Calculations on a (110) slab of BaKSb (space group F-43m) (14.4 Å thick) with r2SCAN meta-GGA yield a surface energy of 0.4 J/m2.
Calculations on SnTiSc2N (space group P4/mmm) with DFT (PBEsol) yield an energy of formation of -1.2 eV/atom.
With PET-OMAD-S (machine-learned potential), we obtain for PtRu6 (space group R-3m) a volume of 14 Å³/atom.
Calculations on InTi2 (space group P6_3/mmc) with BEEF-vdW yield a density of states within about 0.4 eV of the Fermi level of 1.284 states/eV per atom.
With r2SCAN meta-GGA, we obtain for a neutral iridium self-interstitial (Ir_i) in Ir4ScSr2Ge3 (space group P-4m2) (30 atoms per supercell) a density of states within about 0.4 eV of the Fermi level of 0.399 states/eV per atom.
Calculations on Y8GeSe3S3 (space group R-3m) with MGGAC yield a density of states within about 0.4 eV of the Fermi level of 0.401 states/eV per atom.
Calculations on S substituting for Se (site 5 of 5) in NbW3Se5Te3 (space group P1) (1 in 10) with rMS-RPBEl yield a density of states within about 0.4 eV of the Fermi level of 0.408 states/eV per atom.
With r2SCAN meta-GGA, we obtain for neutral hydrogen at an interstitial site (H_i) in In4Ir2Y3 (space group P-6) (27 atoms per supercell) a density of states within about 0.4 eV of the Fermi level of 0.514 states/eV per atom.
With r2SCAN meta-GGA, we obtain for a (110) slab of NiPt4 (space group I4/m) (8.6 Å thick) a work function of 5.4 eV.
Calculations on Hg6Mg4Te5S3Se2 (space group C2) with HSE06 hybrid DFT yield an energy of formation of -0.6 eV/atom.
Calculations on a (101) slab of SnScTe (space group P4/nmm) (11.1 Å thick) with PET-MAD-S 1.6 (machine-learned potential) yield a surface energy of 0.7 J/m2.
Calculations on a neutral Li interstitial in Ga3Al5N7As (space group Cm) (32-atom cell) with r2SCAN+D4 yield a density of states within about 0.4 eV of the Fermi level of 0.075 states/eV per atom.
With HISS, we obtain for a (100)-oriented film of GaInN2 (~8 Å thick ({11-20} of the parent hexagonal lattice)) an ionization energy of 6.4 eV.
Calculations on CuTi6TeSe (space group P-6) with DFT (PBEsol) yield a density of states within about 0.4 eV of the Fermi level of 0.845 states/eV per atom and an energy of mixing from Ti6CuTe2 and Ti6CuSe2 in the P-62m structure of 5.161 meV/atom.
Calculations on a (110)-oriented film of PdPt3Hf2 (t ≈ 7 Å, outermost Pd atoms replaced with Rh) with r2SCAN meta-GGA yield a work function of 4.6 eV.
Calculations on NiIrCr (space group P2_1/m) with PET-OMat-S (machine-learned potential) yield a bulk modulus of 246 GPa.
Calculations on an isolated sheet of Sn2CdO2Br2 (space group C2/m) (1L nanosheet) with DFT-LDA yield a cleavage energy of 0.2 J/m2.
With HISS, we obtain for a (010) slab of PtCoLa2Ge4 (space group Amm2) (10.7 Å thick) a density of states within about 0.2 eV of the Fermi level of 0.407 states/eV per atom.
With BEEF-vdW, we obtain for a neutral In interstitial in Ni3In7 (space group Im-3m) (40-atom cell) a density of states within about 0.4 eV of the Fermi level of 0.277 states/eV per atom.
Calculations on a (010) slab of GaPt3Fe (space group C2/c) (21.7 Å thick) with HSEsol yield a net moment of 0.8 μB/atom.
Calculations on a neutral vacancy on the arsenic sublattice (V_As) (next to 4 In) in AlIn5N4As2 (space group P3m1) (36 atoms per supercell) with WC yield a density of states within about 0.4 eV of the Fermi level of 0.144 states/eV per atom.
With r2SCAN+SOC, we obtain for the (11-20) surface of CaMgAu4In2 (space group R-3m) (11.9 Å film) (remark: doubtful: it includes the strain energy of another functional's geometry) a surface energy of 0.8 J/m2.
With EAM (force field), we obtain for Au2Pt7 (space group P-31m) a bulk modulus of 199 GPa.
With TM, we obtain for a (010) slab of Rh3Ir2 (space group P2_1/m) (7.6 Å thick) a work function of 5.3 eV.